DFT results

BaScSn (P4/nmm)
functional: r²SCAN
energy of formation: -0.69 eV per atom

MnPdPt3Zn3 (Pmmm)
functional: r2SCAN+rVV10
volume: 14.1 Å³ per atom

V15Ru (Pm-3m), neutral V vacancy (site 1 of 4), 32-atom cell
functional: r²SCAN
mean outward shift of the defect site's first shell of neighbours: -0.177 Å
largest shift of a host atom: 0.177 Å

Ca4Ir2Rh2AlGa (C2)
functional: r²SCAN
volume: 20.4 Å³ per atom

MgNb2S4 (Pnnm), (100) surface, 14.3 Å film
functional: r²SCAN
surface energy: 1.60 J/m²

Mg4Pd2Ag3 (P-3m1)
functional: MS1
remark: doubtful: it includes the strain energy of another functional's geometry
energy of formation: -0.45 eV per atom

Ba5AgZn4 (1 1 0) (P4/mmm), d_slab = 8.5 Å
functional: PET-OMAD-S (machine-learned potential)
surface energy: 0.36 J/m²

ordered Mg0.25Cd0.75Te (I-42m)
functional: r²SCAN
lattice constant a: 6.533 Å
lattice constant c: 13.07 Å

Mg2Ir2Ga (P4/mbm), point defect Vac_Ga⁰, supercell of 40 atoms
functional: SCAN
density of states within about 0.4 eV of the Fermi level: 0.382 states/eV per atom

Cs2TlRuF6 (Fm-3m)
functional: HSE06
largest spin moment on one atom: 0.879 μB

V2Mn3Al (P4/mmm), Ni substituting for Mn (next to 6 Mn and 8 V), 1 in 12
functional: PBEsol
lattice constant a: 2.867 Å
lattice constant c: 8.554 Å
mean distance from the doped site to its 14 nearest neighbours: 2.651 Å
change in volume per atom: -0.077 %

NbW3S5Se3 (P3m1), point defect Nb_W⁰ (site 3 of 3), supercell of 36 atoms
functional: rev-vdW-DF2
density of states within about 0.4 eV of the Fermi level: 0.322 states/eV per atom

AgCdAlTe3 (0 1 0) (Cm), d_slab = 4.4 Å
functional: HISS+SOC
calculated band gap: 2.99 eV

CaCdI4 (C2/m), sheet, 2 layers
functional: rVV10
remark: doubtful
hole mass (harmonic mean over directions): 0.723 m_e

FeSi, (110) film, about 14 Å thick
functional: HSE06
calculated band gap: 0.00 eV

Ga3B5N4As4 (Cm), point defect As_Ga⁰ (next to 1 N), 32-atom supercell, referenced to the pure elements
functional: r²SCAN
remark: doubtful
defect formation energy: 0.93 eV